DFT-r2SCAN predicts that RhNi3Ag4 (#160) (remark: doubtful) has an E_f of 0.25 eV/atom.

DFT-PBEsol predicts that Mn5Pd (#38) has a density of states within about 0.2 eV of the Fermi energy of 1.254 states/eV per atom.

DFT-r2SCAN gives Cd2Zn8Se3STe6 (#6) an E_f of -0.62 eV/atom.

LAK gives ScVCr2O6 (#146) (remark: not the ground state) a maximum local spin moment of 2.928 μB.

DFT-PBEsol predicts that CoPt7 (#225) has an incompressibility of 277 GPa.

DFT-PBEsol predicts that Mn5B2 (C2/c) (+1% uniaxial strain along [010]) has a cell volume per atom of 9.1 A^3/atom.

DFT-HSE06 predicts that Cu3IrCd8 (Pm-3m) (on the lattice of Cu3IrIn8) has an incompressibility of 55 GPa.

optB88-vdW gives Ti2VMoC4 (#12) (remark: doubtful: it includes the strain energy of another functional's geometry) an E_f of -0.66 eV/atom.